an extra Zn atom in amorphous Ru50Ta50, relaxed from the largest voids, mean over sites
functional: r2SCAN meta-GGA
remark: this method missed its lab check; a learned potential made the glass; some hops end in hardly any well; single hops understate the barrier to diffusion
barrier of the easiest single hop: 1.25 eV

aqueous oxidation of the Si-Si bond of SiH(OSiH3)(SiH3)-SiH3 (a cluster model of silicon's native oxide) by ClO⁻, oxidation by a one-step mechanism, 1 mol dm⁻³ etchant, 3 explicit water molecules added
functional: r2SCAN-D4/SMD//B3LYP-D4
remark: this method missed its lab check; only the oxidant's O transfer was searched, and its Cl transfer may be much faster
Gibbs energy barrier at 25 °C (largest rise from the reactants or any minimum reached first): 41.9 kJ/mol
log10 of the Eyring rate per bond in s⁻¹ (25 °C, 1 mol/L of etchant): 5.5

Mo(110) (clean surface), O atom (bonded to C and Ti) of intact adsorbed Ti(OiPr)4, adsorbate coverage of 0.65 per nm²
functional: PBEsol ΔSCF on r2SCAN+rVV10 geometries
remark: its lab check passed, but had no case like this; the hole is probably overscreened in this small cell; a charge-transfer final state, so the main line may lie higher
core-level O 1s binding energy (from the Fermi level, calibrated to one measured line): 531.66 eV

C2H5OH(ads) on clean Ni(100), 1.04 intact molecules per nm²
functional: r2SCAN+rVV10
remark: this method missed its lab check
adsorption energy (negative if bound): -1.15 eV

Pt [Fm-3m], interstitial O at the 1/2⟨110⟩ 60° dislocation, Burgers vector 1/2⟨110⟩, line along ⟨110⟩, glide plane (111), one defect per 8.3 Å of line
functional: DFT (PBEsol)
distance from O to its nearest atom (in the bulk): 1.97 Å
Löwdin charge of O (in the bulk): -0.63 e

gaseous SiFBrI, name: bromofluoroiodosilyl radical
functional: G0W0@ωB97X-D3(BJ)//ωB97X-D3(BJ)
remark: not checked against measurements
binding energy of occupied level 1 (counted from the highest, with levels of like energy grouped): 9.1 eV
binding energy of occupied level 2 (counted from the highest, with levels of like energy grouped): 10.4 eV
binding energy of occupied level 3 (counted from the highest, with levels of like energy grouped): 10.7 eV
binding energy of occupied level 4 (counted from the highest, with levels of like energy grouped): 11.7 eV
binding energy of occupied level 5 (counted from the highest, with levels of like energy grouped): 12.1 eV
binding energy of occupied level 6 (counted from the highest, with levels of like energy grouped): 12.4 eV

reaction of adsorbed RhF$_6$ with adsorbed Al to give adsorbed RhF$_5$ and adsorbed AlF on Rh(111) pre-covered with 11.9 Al atoms per nm², cell cross-section 1.01 nm^2
functional: rev-vdW-DF2
remark: the search may have missed a lower arrangement of the layer; the saddle is mainly another motion than the bond's breaking; further bonds break past the saddle
Rh-F distance in the transition state (breaking bond): 1.87 Å
F-Al distance in the transition state (forming bond): 5.81 Å
magnitude of the transition state's imaginary frequency (rigid slab): 50 cm-1
net Bader charge on the adsorbate in the transition state: -2.32 e
zero-point correction to the forward barrier: -0.02 eV

gas-phase silyl group transfer between BBr$_3$ and SiH$_2$Cl$_2$ producing BBr$_2$SiHCl$_2$ and HBr
functional: transition-state theory with Eckart tunneling on ωB97M-V//ωB97X-D3(BJ)
remark: not checked against measurements
log10 of the reaction probability per collision (100 °C, high-pressure limit): -26.8
log10 of the reaction probability per collision (200 °C, high-pressure limit): -22.3
log10 of the reaction probability per collision (300 °C, high-pressure limit): -19.3
log10 of the reaction probability per collision (400 °C, high-pressure limit): -17.2

decomposition of SiHCl$_3$* into SiHCl$_2$* and Cl* over Si-terminated C54 TiSi$_2$(111) with CH$_3$CH(CH$_3$)O preadsorbed at 4.4 × 10¹⁴ cm⁻², cell cross-section 1.36 nm^2
functional: harmonic transition-state theory on rev-vdW-DF2
remark: this method missed its lab check on clean surfaces' barriers; the layer has a lower arrangement that the search missed; the surface itself rearranges; counts from the reactant's rearranged layer; the search may have missed a lower arrangement of the layer; the barrier may be too low, as DFT didn't follow the whole path; a lower path may have been missed
log10 of the reaction probability per collision from the gas (300 °C, if the layer doesn't block it): -15.8

hydroxylated m-ZrO$_2$(-111) with 4.5 bridging OH groups per nm², reaction O-H* + TaCl5 → O-TaCl4* + HCl (first ligand exchange), periodic surface cell, 1.33 nm²
functional: ωB97M-V//r2SCAN+rVV10
remark: r2SCAN+rVV10 missed its lab check on barriers; the saddle covers only part of the step
transition-state energy (relative to the separated reactants): -2.32 eV
overall barrier (largest rise from any state to a later one, desorption included): 1.06 eV

α-cristobalite SiO$_2$(101) with a single-silanol surface concentration of 4.9 × 10¹⁴ cm⁻², reaction Ga-O-H* + ZrCl4 → Ga-O-ZrCl3* + HCl (next cycle's ligand exchange; following O-H* + GaMe3 → O-GaMe2* + CH4 and then O-GaMe2* + H2O → O-GaMe(OH)* + CH4 and then O-GaMe(OH)* + H2O → O-Ga(OH)2* + CH4; the grafted Ga is bonded to one O and one OH of the surface), slab area 1.63 nm² per cell
functional: r2SCAN+rVV10
remark: the starting surface has a lower form; so low a frequency is only rough
lower bound on the transition state's imaginary frequency: 106 cm-1

P42/nmc-phase ZrO$_2$(100) slab between two N-terminated TiN(111) contacts held at the same potential, 8 cation planes thick, polar-phase lattice imposed, pseudocubic Miller indices, fourfold axis in the interface plane along the polar phase's long axis, rock-salt TiN strained to the film, atomically sharp single-domain model
functional: r2SCAN+rVV10
remark: not checked against measurements; an electrode reconstructed
out-of-plane zero-field polarization of the structure in the film's middle (counted from cubic fluorite): 3.1 μC/cm²
electric displacement field in the film's middle: 3.1 μC/cm²
out-of-plane strain in the film's middle (relative to the bulk at the same in-plane lattice): 0.3 %

gaseous Sb(tBu)Cl2⁺, doublet, cation of: (tert-butyl)dichloroantimony
functional: ωB97X-D3(BJ)
Hirshfeld charge on the Sb atom: 0.63 e
Hirshfeld charge on the tert-butyl ligand: 0.47 e
Hirshfeld charge on each Cl atom: -0.05 e
Hirshfeld spin population on the Sb atom: 0.38
Hirshfeld spin population on the tert-butyl ligand: 0.52
Hirshfeld spin population on each Cl atom: 0.05

amorphous InGaZnO4 (cooled at 3 K/ps), O atom (neighbours Ga at 1.83 Å (which has 4 O), Zn at 1.98 Å (5 O), Zn at 2.02 Å (4 O), In at 2.24 Å (6 O); 2.24 Å from the defect) at an O vacancy (charge +2; the missing O was bonded to 2 Ga and 2 Zn; nearest metals Ga at 2.1 Å, Zn at 2.2 Å, Zn at 2.3 Å, Ga at 2.4 Å and In at 3.4 Å)
functional: LAK on r2SCAN geometries
remark: such values missed their lab check; a learned potential made the glass
quadrupole coupling C_Q of ¹⁷O: -2.91 MHz
field-gradient asymmetry η: 0.78

the reaction SiHCl3* → SiHCl2* + Cl* on Ni-terminated δ-Ni2Si(100) (axes b < a < c) precovered with 2.9 PF3 per nm², 1.05 nm² cell
functional: RPBE//rev-vdW-DF2
remark: the layer rearranges into a higher form than its reference, and a lower one may exist; an adsorbed state may be short-lived; it may split as it lands; the reactant is unbound in this method, so this means little
activation barrier from the adsorbed reactant: 0.52 eV

amorphous In-Ga-Zn-O (In:Ga:Zn = 2:1:3), O atom (neighbours Zn at 1.98 Å (which has 4 O), Zn at 1.98 Å (4 O), Zn at 2.09 Å (4 O), In at 2.10 Å (5 O); 2.54 Å from the defect) at an O vacancy (charge +2; the missing O was bonded to 1 In, 1 Ga and 2 Zn; nearest metals Zn at 2.1 Å, Zn at 2.3 Å, In at 2.4 Å, Ga at 2.4 Å and Zn at 3.3 Å)
functional: r2SCAN with a full core hole
remark: such values missed their lab check; a learned potential made the glass
shift of the onset of the O K-edge absorption (relative to the same atom without the defect): -0.23 eV
shift of the centroid of the O K-edge absorption (relative to the same atom without the defect): 0.06 eV

fifth transition state in the aqueous cleavage of the Si-N bond of Si(NHSiH3)2(NH2)-NHSiH3 (a cluster model of silicon nitride) by water (helped by NH3), 3 further explicit waters, etchant at 1 mol/L, associative path; at this point: Si-N breaks
functional: B3LYP-D4/C-PCM
Si-N distance (bond to the leaving group): 2.375 Å
magnitude of the imaginary frequency: 140 cm-1

aqueous cleavage of the Zr-O bond of ZrF$_3$-OSi(OH)$_3$ (a cluster model of a silicate of Zr) by water, extra explicit H2O: 3, medium: pure water, reaction: hydrolysis
functional: ωB97M-V/SMD//B3LYP-D4
remark: this method missed its lab check; the change with temperature is unreliable; the metal has fewer neighbors than in many solids, so may react far more easily than its film; the metal may hold too few waters; ωB97M-V's barriers on metals are below measured ones; forms with a further bridge, which can be much lower, were left out
Gibbs energy barrier at 80 °C (largest rise from the reactants or any minimum reached first): 53.7 kJ/mol
log10 of the Eyring rate per bond in s⁻¹ (80 °C, in pure water): 4.9
Gibbs energy barrier at 160 °C (largest rise from the reactants or any minimum reached first): 54.9 kJ/mol
log10 of the Eyring rate per bond in s⁻¹ (160 °C, in pure water): 6.3

zirconium carbide (ZrC) [Fm-3m], [111] tensile deformation with full transverse and shear relaxation
functional: r2SCAN meta-GGA
remark: past the first instability in r2SCAN
transverse strain (along [1-10], at 32.5% tensile strain): -4.0 %
transverse strain (along [1-10], at 35% tensile strain): -4.4 %
transverse strain (along [1-10], at 37.5% tensile strain): -4.7 %
transverse strain (along [1-10], at 40% tensile strain): -5.4 %

interstitial carbon near the interface between amorphous Al$_2$O$_3$ and the underlying amorphous InGaZn$_4$O$_7$, 1.8 Å into amorphous InGaZn$_4$O$_7$ from interface 1, bonded to 3 O at charge +4 and to 1 O + 2 Zn at charge 0
functional: HISS
remark: one site in one model; a metastable level in HSE06; the glass itself may hold the carrier; the same calculation in HSE06 missed its lab check
transition level above valence band of amorphous InGaZn4O7 (+1/0): 3.31 eV

amorphous ternary oxide containing indium and zinc in a mole ratio of 5 to 1, In atom (bonded to 6 O at 2.15 to 2.35 Å), quenched sample no. 3, free of defects
functional: r2SCAN meta-GGA
remark: such values missed their lab check, which had only other elements; a learned potential made the glass
quadrupole coupling C_Q of ¹¹⁵In: 106 MHz
field-gradient asymmetry η: 0.39

tetragonal (P42/nmc) HfO2 with Ca on 6.25% of the cation sites and Ta on 12.5% of the cation sites, stress-free, one quasi-random Hf26Ta4Ca2O64 cell
functional: r2SCAN+rVV10
remark: not checked against measurements; the tetragonal cell is distorted, and is tetragonal only on average
mean optical permittivity: 4.71

amorphous In-Ga-Zn oxide (In:Ga:Zn = 2:3:1), O atom (neighbours Ga at 1.85 Å (which has 4 O), Ga at 2.00 Å (5 O), In at 2.10 Å (6 O)), defect-free, quenched sample 8, 1 eV broadening, energy scale calibrated to ZnO's measured peak
functional: LAK with a full core hole on r2SCAN geometries
remark: such values missed their lab check; a learned potential made the glass
onset of the O K-edge absorption (where the cross-section reaches 0.25 Mb): 532.01 eV
centroid of the O K-edge absorption (over 528 to 548 eV): 538.79 eV
peak energy of the O K-edge absorption (1st of 2 peaks): 534.4 eV
peak energy of the O K-edge absorption (2nd of 2 peaks): 541.0 eV

gaseous SeH(OSiMe3)⁻, doublet, anion of: hydrido(trimethylsiloxo)selenium
functional: ωB97X-D3(BJ)
Se-H distance (center to ligand): 1.463 Å
Se-O distance: 2.436 Å
H-Se-O angle: 81 degrees